Q: What does r²SCAN give for monoclinic Au8AgGe2 in C2/m, #12?
A: The imaginary part of the interband dielectric function at 3 eV is 8.2 and the imaginary part of the interband dielectric function at 5 eV is 5.4.

Q: What does r2SCAN+rVV10 give for orthorhombic La4SbTe3 in Cmmm, #65?
A: The imaginary part of the interband dielectric function at 3 eV is 5.4 and the imaginary part of the interband dielectric function at 5 eV is 9.4.